Calculated properties

* bare (111)-oriented iridium surface, C atom (in C9H15Pt; bonded to 2 H and C, and to Ir of the surface) of the adsorbed product of the step Pt(MeCp)Me3 → C9H15Pt* + H* (Pt(MeCp)Me3 dissociates at a C-H bond of the ring's methyl), areal coverage of 0.98 per square nanometer: RPBE ΔSCF on r2SCAN+rVV10 geometries (remark: not checked against measurements; the product may have lower forms) core-level C 1s binding-energy shift (relative to C bonded to 3 H and C in gaseous Pt(MeCp)Me3, after adding the adsorbate-free surface's work function) -1.56 eV